1. monoclinic ZrTi$_2$TaN$_4$ [P2/m, no. 10]: DFT (r2SCAN) unit-cell parameter a 5.346 angstrom, unit-cell parameter b 3.088 angstrom, unit-cell parameter c 5.351 angstrom
2. HgZnSTe [P-4m2], As substituting for Te (next to 4 Hg), 1 in 8: hybrid DFT (HSE06) calculated occupied-unoccupied gap 0.000 eV, largest atomic spin magnetic moment 0.245 μB
3. SrAgCrTe3 [P21/m], (010) surface, 8.4 Å film: DFT-PBEsol specific surface energy 0.59 J/m^2
4. monoclinic In$_8$P$_6$AsSb [Pm, no. 6], neutral Sb antisite on the In site (site 3 of 8), 32-atom supercell, elemental reference states: hybrid DFT (HSE06) (remark: doubtful: it includes the strain energy of another functional's geometry) energy of formation 2.00 eV
5. cubic RuRhAl$_2$ [Fm$\bar{3}$m, no. 225], (110) face, 6.3-Å-thick slab: hybrid DFT (HSE06) (remark: doubtful) density of states N(E) averaged over approximately E$_F$ ± 0.2 eV 0.368 states/eV per atom
6. ilmenite-type LiNbO$_3$ [R$\bar{3}$, no. 148]: GW (G₀W₀@PBEsol) calculated largest energy gap near the Fermi level 5.808 eV, calculated occupied-unoccupied gap 5.808 eV; vs measured: LiNbO3 (R3c): band gap = 4.0 eV (approximate)
7. orthorhombic Hg$_3$STe$_2$ [Cmc2$_1$, no. 36], (100) face, 6.7-Å-thick slab: SG4 CBM depth below vacuum 4.07 eV
8. trigonal CoAg [P$\bar{3}$m1, no. 164], (10$\bar{1}$0) face, 7.0-Å-thick slab: r2SCAN+rVV10 (remark: doubtful: it includes the strain energy of another functional's geometry) specific surface energy 1.37 J/m^2
9. SrScAgSeTe2 [Cmcm], (110) surface, 8.1 Å film: DFT (LDA) calculated direct band gap 1.290 eV
10. MgMoRh2 [P4/mmm]: hybrid DFT (HSE06) density of states N(E) averaged over approximately E$_F$ ± 0.4 eV 0.519 states/eV per atom
11. tetragonal U$_4$Ir$_4$GaSn [P4/m, no. 83]: DFT-PBEsol magnetic moment 0.26 μB/atom
12. CrB-type SrGe, (001) face, 6.2-Å-thick slab: vdW-DF3-opt2 (remark: doubtful: it includes the strain energy of another functional's geometry) specific surface energy 0.80 J/m^2